First-principles data

Task: estimate the PBEsol on r²SCAN+rVV10 geometries result for (001)-oriented polar orthorhombic Hf0.5Zr0.5O2 (space group Pca2_1) between short-circuited (110)-oriented molybdenum electrodes (8 cation planes thick, ordered alloy, bcc Mo strained to fit the film, abrupt single-domain model, polarization counted from cubic fluorite, with W in place of all the outermost cations and 1 O added for each outermost cation at its top interface) (remark: not checked against measurements; such voltages were far off in lab checks, mostly with the wrong sign).
Answer: built-in voltage (ΦBn,top − ΦBn,bottom)/q at D = 0 0.27 V

Task: estimate the TASK on r²SCAN+rVV10 geometries result for a shorted capacitor of tetragonal (P4mm) BaTiO3 (001) between TiN(001) electrodes (16 cation planes thick, ending in TiO2 below and BaO above, rock-salt TiN strained to fit the film, abrupt single-domain model) (remark: not checked against measurements; the electrode is strained by up to 6.1%; carriers spilled into the film in r2SCAN+rVV10, so barriers and fields reflect a pinned band edge, not the interface; rough, as the potential in the film isn't linear; such voltages were far off in lab checks, mostly with the wrong sign).
Answer: built-in voltage (ΦBn,top − ΦBn,bottom)/q at D = 0 -0.31 V

Q: What does r²SCAN+rVV10 give for a wurtzite-phase Al0.67Sc0.33N(0001) layer between two aluminum (111) contacts held at the same potential (8 cation planes thick, ordered alloy with zigzag chains of the rarer cation, fcc Al strained to fit the film, abrupt single-domain model, with 1 N removed and 1 O added for each outermost cation at its top interface) (remark: not checked against measurements; an electrode reconstructed; carriers spilled into the film in r2SCAN+rVV10, so barriers and fields reflect a pinned band edge, not the interface; such voltages were far off in lab checks, mostly with the wrong sign)?
A: The built-in voltage (ΦBn,top − ΦBn,bottom)/q at D = 0 is -0.88 V.

Task: estimate the LDA on r²SCAN+rVV10 geometries result for a shorted capacitor of polar (Pca21) Hf0.5Zr0.5O2 (001) between W(110) electrodes (8 cation planes thick, ordered alloy, bcc W strained to fit the film, abrupt single-domain model, polarization counted from cubic fluorite, with 1/2 N added for each outermost cation at its top interface) (remark: not checked against measurements; such voltages were far off in lab checks, mostly with the wrong sign).
Answer: built-in voltage (ΦBn,top − ΦBn,bottom)/q at D = 0 0.07 V

Q: What does r²SCAN+rVV10 give for (111)-oriented polar orthorhombic Hf0.5Zr0.5O2 (space group Pca2_1) between short-circuited (0001)-oriented ruthenium electrodes (6 cation planes thick, ordered alloy, hcp Ru strained to fit the film, abrupt single-domain model, polarization counted from cubic fluorite, with 1/2 H added for each outermost cation at its top interface) (remark: not checked against measurements; such voltages were far off in lab checks, mostly with the wrong sign)?
A: The built-in voltage (ΦBn,top − ΦBn,bottom)/q at D = 0 is -0.02 V.

Task: estimate the r²SCAN+rVV10 result for the short-circuited Pt/PbTiO3/Pt heterostructure (tetragonal P4mm film, all layers (001)-oriented) (17 cation planes thick, ending in TiO2, fcc Pt strained to fit the film, abrupt single-domain model, with Zr in place of all the outermost cations at its top interface) (remark: not checked against measurements; a band edge is near the Fermi level in r2SCAN+rVV10, so carriers may spill into the film; such voltages were far off in lab checks, mostly with the wrong sign).
Answer: built-in voltage (ΦBn,top − ΦBn,bottom)/q at D = 0 0.34 V

Task: estimate the LDA on r²SCAN+rVV10 geometries result for an IrAl(001)/BaTiO3(001)/IrAl(001) capacitor (P4mm film, Ir-terminated electrodes) under short-circuit boundary conditions (16 cation planes thick, ending in TiO2 below and BaO above, CsCl-type IrAl strained to fit the film, abrupt single-domain model) (remark: not checked against measurements; the electrode is strained by up to 6.2%; a band edge may be pinned at the Fermi level; carriers spilled into the film in r2SCAN+rVV10, so barriers and fields reflect a pinned band edge, not the interface; such voltages were far off in lab checks, mostly with the wrong sign).
Answer: built-in voltage (ΦBn,top − ΦBn,bottom)/q at D = 0 0.10 V

Task: estimate the RPBE on r²SCAN+rVV10 geometries result for a shorted capacitor of tetragonal (P4mm) PbTiO3 (001) between Rh-ended RhAl(001) electrodes (16 cation planes thick, ending in TiO2 below and PbO above, CsCl-type RhAl strained to fit the film, abrupt single-domain model) (remark: not checked against measurements; the electrode is strained by up to 7.8%; carriers spilled into the film in r2SCAN+rVV10, so barriers and fields reflect a pinned band edge, not the interface; such voltages were far off in lab checks, mostly with the wrong sign).
Answer: built-in voltage (ΦBn,top − ΦBn,bottom)/q at D = 0 0.46 V